## hexagonal In₃La₃Pd₂Zn in P6̄2m
r2SCAN results
real permittivity ε′ at 633 nm: -4.2
Im(ε) at 633 nm: 21

## orthorhombic AlCaSn in Pnma
r2SCAN results
real permittivity ε′ at 633 nm: -3.0
Im(ε) at 633 nm: 21

## monoclinic N₂PS₃Sc₆ in C2/m
r2SCAN results
real permittivity ε′ at 633 nm: 2.1
Im(ε) at 633 nm: 4.7

## hexagonal AuBaSb in P6̄m2
r2SCAN+rVV10 results
real permittivity ε′ at 633 nm: 14
Im(ε) at 633 nm: 26